DFT results

Formula & Space group & Theory & Remark & ΔE relative to the P$\bar{3}$1m configuration [meV/atom] \\
\hline
Nb$_{4}$Ga$_{2}$BC & P$\bar{3}$m1 & PET-OMAD-S (machine-learned potential) & - & 15.71 \\
CoNiCl$_{6}$ & R$\bar{3}$m & MACE-MPA-0 (machine-learned potential) & doubtful: it includes the strain energy of another functional's geometry & -2.508 \\